Simulation summary

Calculations on hexagonal Ga6Mn6Hf (P6/mmm, #191) with PBEsol yield an average volume per atom of 13 Å^3/atom.